Computed values

## BaV2O6 (C222), P substituting for O (site 1 of 5), 1 in 18
PBEsol+U results
total spin moment per cell: 1 μB
maximum local spin moment: 0.350 μB

## trigonal ZnCd₃S₂Se₂ (P3m1), substitutional bismuth on the selenium site (BiSe) (next to 4 Cd), substituted fraction x = 1/8
DFT (PBEsol) results
remark: doubtful: the moment doesn't fit the electron count, so bands are partly filled on this k-mesh
total spin moment per cell: 0.669 μB
maximum local spin moment: 0.197 μB

## monoclinic ZnAg₂SiO₄ (Pc), substitutional ruthenium on the silver site (RuAg) (site 2 of 2), doped with 25% ruthenium
DFT (r2SCAN) results
total spin moment per cell: 3 μB

## trigonal Cd₆STe₅ (P3m1), substitutional arsenic on the tellurium site (AsTe) (site 1 of 5), substituted fraction x = 1/15
DFT (r2SCAN) results
remark: doubtful: the moment doesn't fit the electron count, so bands are partly filled on this k-mesh
total spin moment per cell: 0.511 μB
maximum local spin moment: 0.084 μB

## rhombohedral Ag₃TeSe₃Br (R3m), substitutional phosphorus on the selenium site (PSe), substituted fraction x = 1/12
DFT (r2SCAN) results
total spin moment per cell: 1 μB
maximum local spin moment: 0.312 μB

## triclinic Zn₂CuP₂O₈ (P-1), substitutional magnesium on the zinc site (MgZn), substituted fraction x = 1/4
DFT (PBEsol) results
total spin moment per cell: 2 μB
maximum local spin moment: 0.626 μB

## Ta2VO6 (P42/mnm), Re substituting for Ta, 1 in 8
DFT (PBEsol) results
remark: not the ground state; doubtful: the run may have ended in a false, metastable or unconverged electronic or spin state
total spin moment per cell: 8 μB
maximum local spin moment: 1.789 μB

## trigonal PuRb₂Cl₆ (P-3m1), substitutional bismuth on the plutonium site (BiPu), doped with 25% bismuth
DFT (PBEsol) results
total spin moment per cell: 11 μB
maximum local spin moment: 3.748 μB

## trigonal Cd₈S₃Se₅ (P3m1), neutral vacancy on the cadmium sublattice (VCd) (site 1 of 8), 48-atom host supercell
DFT (LDA) results
remark: doubtful: the moment doesn't fit the electron count, so bands are partly filled on this k-mesh
total spin moment per cell: 0.556 μB
maximum local spin moment: 0.140 μB

## fergusonite LuNbO4 (C2/c), As substituting for O (4-fold site), 1 in 16
SCAN+rVV10 results
total spin moment per cell: 1 μB
maximum local spin moment: 0.321 μB

## rock-salt MgSe (Fm-3m), Mo substituting for Mg, 1 in 27
PBEsol+SOC results
remark: doubtful: the moment doesn't fit the electron count, so bands are partly filled on this k-mesh
total spin moment per cell: 2.743 μB
maximum local spin moment: 2.130 μB
maximum absolute local orbital moment: 0.071 μB

## orthorhombic lead tetroxide (Pb₃O₄) (Pbam), substitutional bismuth on the lead site (BiPb) (site 1 of 2), substituted fraction x = 1/12
TPSS results
remark: doubtful: the moment doesn't fit the electron count, so bands are partly filled on this k-mesh
total spin moment per cell: 0.896 μB
maximum local spin moment: 0.140 μB

## rhombohedral GaMn₂InO₆ (R3), neutral vacancy on the indium sublattice (VIn), 40-atom host supercell
WC results
total spin moment per cell: 29 μB
maximum local spin moment: 3.684 μB

## monoclinic CrCuGeS₄ (C2/m), neutral germanium-on-sulfur antisite (GeS) (next to 1 Cr, 1 Cu and 2 Ge), 28-atom host supercell
DFT (PBEsol) results
remark: doubtful: it relaxed to a cell whose proportions differ from the given one's by over 8%
total spin moment per cell: 1.331 μB
maximum local spin moment: 2.459 μB

## monoclinic Cd₄Mg₄S₂AsTe₅ (C2), far configuration
DFT (r2SCAN) results
total spin moment per cell: 2 μB
maximum local spin moment: 0.437 μB
defect pairing energy (negative when pairing is favourable): -0.013 eV

## α-gadolinium sesquisulfide, substitutional arsenic on the sulfur site (AsS) (site 3 of 3), substituted fraction x = 1/24
SCAN+rVV10 results
total spin moment per cell: 113 μB
maximum local spin moment: 6.901 μB

## tetragonal VNbO₅ (P4/nmm), neutral interstitial vanadium, 28-atom host supercell
PBEsol+U results
total spin moment per cell: 5 μB
maximum local spin moment: 2.244 μB

## monoclinic VMn₂PO₇ (Cm), substitutional iron on the manganese site (Fe_Mn), substituted fraction x = 1/8
r2SCAN+rVV10 results
total spin moment per cell: 39 μB
maximum local spin moment: 4.204 μB

## orthorhombic CaVO3 (Pnma), Sc substituting for Ca, 1 in 8
HSE12 results
remark: doubtful: the cells may be in different spin or electronic states, so their differences needn't come from the stated change
total spin moment per cell: 9 μB

## monoclinic CuCoAc₂O₆ (C2/m), neutral vacancy on the copper sublattice (VCu), 40-atom host supercell
BEEF-vdW results
remark: doubtful
total spin moment per cell: 6.074 μB

## zincblende SiGe (F-43m), substitutional copper on the silicon site (CuSi), substituted fraction x = 1/27
AM05 results
remark: doubtful
total spin moment per cell: 0.002 μB
maximum local spin moment: 0.000 μB

## C40 chromium disilicide, substitutional chlorine on the silicon site (ClSi), substituted fraction x = 1/18
DFT (r2SCAN) results
total spin moment per cell: 0.998 μB
maximum local spin moment: 0.988 μB

## monoclinic AgNCO (P2₁/m), substitutional calcium on the silver site (CaAg), substituted fraction x = 1/8
rVV10 results
total spin moment per cell: 1 μB
maximum local spin moment: 0.237 μB

## spinel zinc gallate (Fd-3m), substitutional rhodium on the zinc site (RhZn), substituted fraction x = 1/4
AM05 results
total spin moment per cell: 3 μB
maximum local spin moment: 2.151 μB

## KAlC2O6 (R-3), N substituting for O, 16.7% N
r2SCAN+D4 results
total spin moment per cell: 1 μB
maximum local spin moment: 0.462 μB

## MgCd2Zn3Se6 (Cm), neutral Zn vacancy (site 3 of 3), 36-atom cell
r2SCAN+rVV10 results
remark: doubtful: the moment doesn't fit the electron count, so bands are partly filled on this k-mesh
total spin moment per cell: 1.218 μB
maximum local spin moment: 0.181 μB

## orthorhombic strontium stannate (SrSnO₃) (Imma), substitutional phosphorus on the oxygen site (PO) (4-fold site), doped with 4.17% phosphorus
mBEEF results
total spin moment per cell: 1 μB
maximum local spin moment: 0.353 μB

## CdI2-type SiS2 (P-3m1), W substituting for Si, 1 in 24
DFT (r2SCAN) results
total spin moment per cell: 2 μB
maximum local spin moment: 0.973 μB

## monoclinic Al₃LaO₆ (C2/c), substitutional strontium on the lanthanum site (SrLa), substituted fraction x = 1/4
MVS results
total spin moment per cell: 1 μB
maximum local spin moment: 0.348 μB

## ilmenite CdSnO3 (R-3), Rh substituting for Sn, 1 in 8
r2SCAN+D3(BJ)-ATM results
total spin moment per cell: 1 μB

## AlPS3Se (P1), Br substituting for S (site 2 of 3), 1 in 18
MGGAC results
total spin moment per cell: 1.013 μB
maximum local spin moment: 0.274 μB

## orthorhombic Cu₂NiCo₅ (Pmm2), substitutional ruthenium on the cobalt site (RuCo) (next to 8 Co and 4 Cu), substituted fraction x = 1/20
HISS results
remark: doubtful
total spin moment per cell: 42.68 μB